two-atom system of uncharged Ti and Ge in free space, lowest electronic state found, head-on collision, vs. center-of-mass energy by scalar-relativistic r2SCAN (remark: not checked against measurements; r2SCAN's free Ti atom has a configuration that isn't the lowest in CCSD(T)) -> distance of closest approach at 1 eV 1.792 angstrom, distance of closest approach at 3 eV 1.689 angstrom, distance of closest approach at 10 eV 1.501 angstrom, distance of closest approach at 30 eV 1.268 angstrom, distance of closest approach at 100 eV 1.003 angstrom
two-atom system of uncharged Li and Y in free space, lowest electronic state found, head-on collision, vs. center-of-mass energy by scalar-relativistic CCSD(T) (remark: not checked against measurements) -> distance of closest approach at 1 eV 1.980 angstrom, distance of closest approach at 30 eV 1.026 angstrom, distance of closest approach at 100 eV 0.725 angstrom, distance of closest approach at 300 eV 0.501 angstrom, distance of closest approach at 1000 eV 0.307 angstrom, distance of closest approach at 3000 eV 0.1764 angstrom
two-atom system of uncharged S and Xe in free space, lowest electronic state found, head-on collision, vs. center-of-mass energy by scalar-relativistic Hartree-Fock (remark: not checked against measurements) -> distance of closest approach at 1000 eV 0.588 angstrom, distance of closest approach at 3000 eV 0.3933 angstrom
an isolated pair of neutral Sn and Ta atoms, lowest electronic state found, head-on collision, by centre-of-mass energy by scalar-relativistic Hartree-Fock (remark: not checked against measurements) -> distance of closest approach at 300 eV 0.986 angstrom, distance of closest approach at 1000 eV 0.739 angstrom, distance of closest approach at 3000 eV 0.544 angstrom
an isolated pair of neutral Ru and Tl atoms, lowest electronic state found, head-on collision, by centre-of-mass energy by scalar-relativistic Hartree-Fock (remark: not checked against measurements; lacks spin-orbit coupling, which matters here) -> distance of closest approach at 1 eV 2.354 angstrom, distance of closest approach at 3 eV 2.139 angstrom, distance of closest approach at 10 eV 1.850 angstrom, distance of closest approach at 30 eV 1.576 angstrom, distance of closest approach at 100 eV 1.260 angstrom
two-atom system of uncharged Kr and Tc in free space, lowest electronic state found, head-on collision, vs. center-of-mass energy by scalar-relativistic Hartree-Fock (remark: not checked against measurements) -> distance of closest approach at 1 eV 2.716 angstrom, distance of closest approach at 3 eV 2.212 angstrom, distance of closest approach at 10 eV 1.811 angstrom, distance of closest approach at 30 eV 1.485 angstrom, distance of closest approach at 100 eV 1.166 angstrom, distance of closest approach at 300 eV 0.905 angstrom
two-atom system of uncharged Zr and Nb in free space, lowest electronic state found, head-on collision, vs. center-of-mass energy by scalar-relativistic MP2 (remark: not checked against measurements; far from CCSD(T), as second order isn't enough) -> distance of closest approach at 1 eV 1.641 angstrom, distance of closest approach at 3 eV 1.603 angstrom, distance of closest approach at 10 eV 1.507 angstrom
two-atom system of uncharged Br and Lu in free space, lowest electronic state found, head-on collision, vs. center-of-mass energy by scalar-relativistic LDA (remark: not checked against measurements) -> distance of closest approach at 1 eV 1.821 angstrom, distance of closest approach at 3 eV 1.763 angstrom, distance of closest approach at 10 eV 1.628 angstrom, distance of closest approach at 30 eV 1.426 angstrom, distance of closest approach at 100 eV 1.152 angstrom, distance of closest approach at 300 eV 0.908 angstrom